PBEsol run on (100) Fe3Ni4Ga surface (space group I4/mmm, no. 139), 3.5 Å slab finished: surface energy per unit area = 2.4 J/m^2
HISS run on (11-20) CaCdPH surface (space group P63mc, no. 186), 4.2 Å slab (remark: doubtful: it includes the strain energy of another functional's geometry) finished: surface energy per unit area = 0.7 J/m^2
r2SCAN run on (11-20) ZrNb2WN4 surface (space group P3m1, no. 156), 7.4 Å slab finished: surface energy per unit area = 2.3 J/m^2
r2SCAN run on Cd4HgS4Se (space group R3m), (11-20) surface, 4.2 Å film finished: surface energy per unit area = 0.3 J/m^2
HSE06 run on (100) Tl2ZnF4 surface (space group I4/mmm, no. 139), 4.1 Å slab finished: surface energy per unit area = 0.2 J/m^2
optB88-vdW run on (010) Al2AsSb surface (space group R-3m, no. 166), 5.7 Å slab (remark: doubtful: it includes the strain energy of another functional's geometry) finished: surface energy per unit area = 0.9 J/m^2
HISS run on (110) Y2IrIn surface (space group P4/mmm, no. 123), 12.1 Å slab (remark: doubtful: it includes the strain energy of another functional's geometry) finished: surface energy per unit area = 1.1 J/m^2
PBEsol run on InAuZrTe3 (space group Cmcm), (010) surface, 7.5 Å film finished: surface energy per unit area = 0.2 J/m^2
SevenNet-l3i5 (machine-learned potential) run on TaWCo4 (space group P-3m1), (10-10) surface, 4.0 Å film finished: surface energy per unit area = 2.5 J/m^2
BLYP run on Ag2Cu5 (space group I4/mmm), (100) surface, 4.1 Å film (remark: doubtful: it includes the strain energy of another functional's geometry) finished: surface energy per unit area = 1.1 J/m^2
PBEsol run on (100) K2CuVS4 surface (space group Fddd, no. 70), 5.3 Å slab finished: surface energy per unit area = 0.9 J/m^2
EAM (force field) run on (001) CoAg2Cu2 surface (space group I4/mmm, no. 139), 9.0 Å slab finished: surface energy per unit area = 0.9 J/m^2
SevenNet-l3i5 (machine-learned potential) run on (100) CrBO4 surface (space group I-4, no. 82), 4.6 Å slab finished: surface energy per unit area = 0.3 J/m^2
SevenNet-0+D3(BJ) (machine-learned potential) run on (100) orthorhombic gadolinium indate surface, 8.8 Å slab finished: surface energy per unit area = 1.4 J/m^2
r²SCAN+SOC run on MoRu7 (space group P-6m2), (11-20) surface, 5.4 Å film (remark: doubtful: it includes the strain energy of another functional's geometry) finished: surface energy per unit area = 3.3 J/m^2
BLYP run on (110) CdHgTe2 surface (space group I-42d, no. 122), 6.9 Å slab (remark: doubtful: it includes the strain energy of another functional's geometry) finished: surface energy per unit area = 0.1 J/m^2
r2SCAN run on Ti4Nb4Ir (space group I4/mmm), (110) surface, 13.6 Å film finished: surface energy per unit area = 2.2 J/m^2
r2SCAN run on (001) Nb3Ga2C surface (space group P4132, no. 213), 3.5 Å slab finished: surface energy per unit area = 2.5 J/m^2
PET-OMat-S (machine-learned potential) run on (100) CdHgS2 surface (space group P-4m2, no. 115), 10.4 Å slab finished: surface energy per unit area = 0.3 J/m^2
HSE03 run on (11-20) Mg2HgZn2Se5 surface (space group R3m, no. 160), 8.3 Å slab (remark: doubtful: it includes the strain energy of another functional's geometry) finished: surface energy per unit area = 0.3 J/m^2
LDA run on (100) HfGaAl surface (space group P4/nmm, no. 129), 7.7 Å slab finished: surface energy per unit area = 1.9 J/m^2
r2SCAN run on (010) TiMoAl2 surface (space group Imm2, no. 44), 8.4 Å slab finished: surface energy per unit area = 2.0 J/m^2
PBEsol run on (11-20) Sc2SnN surface (space group P63/mmc, no. 194), 4.9 Å slab finished: surface energy per unit area = 1.6 J/m^2
r²SCAN+SOC run on (001) scheelite lithium yttrium tetrafluoride surface, 10.7 Å slab finished: surface energy per unit area = 0.8 J/m^2
r2SCAN run on (101) Zr4AuGa surface (space group P4/mcc, no. 124), 4.2 Å slab finished: surface energy per unit area = 1.7 J/m^2
r²SCAN+SOC run on (10-10) MgCdZnS3 surface (space group P63mc, no. 186), 3.4 Å slab (remark: doubtful: it includes the strain energy of another functional's geometry) finished: surface energy per unit area = 0.6 J/m^2
SevenNet-l3i5 (machine-learned potential) run on TaO (tantalum(II) oxide) (space group Pm-3m, no. 221), (110) surface plane, 15.8 Å slab finished: surface energy per unit area = 2.5 J/m^2
PBEsol run on (10-10) Zr2TiN surface (space group P63/mmc, no. 194), 11.0 Å slab finished: surface energy per unit area = 2.2 J/m^2
HSE06 run on GdVO3 (space group Pnma), (100) surface, 8.4 Å film (remark: not the ground state; doubtful: it includes the strain energy of another functional's geometry) finished: surface energy per unit area = 1.4 J/m^2
LDA run on Li2Cu2TiS4 (space group I-42m), (001) surface, 5.6 Å film (remark: doubtful: it includes the strain energy of another functional's geometry) finished: surface energy per unit area = 0.6 J/m^2
PBEsol run on (110) Ta3Ag2 surface (space group I4/mmm, no. 139), 9.5 Å slab finished: surface energy per unit area = 2.1 J/m^2
PBEsol run on (100) DyAgSb2 surface (space group P4/nmm, no. 129), 4.3 Å slab finished: surface energy per unit area = 0.8 J/m^2